Calculated properties

Ti4AlCN2 in P63/mmc by AM05 => density of states within about 0.4 eV of the Fermi level 0.422 states/eV per atom
YNi4In in F-43m by TASK => density of states within about 0.4 eV of the Fermi level 0.701 states/eV per atom
NiV2Se6 in C2/m by LDA => density of states within about 0.4 eV of the Fermi level 0.367 states/eV per atom
GaAl2B2P3N2 in Imm2 by LAK => density of states within about 0.4 eV of the Fermi level 0.062 states/eV per atom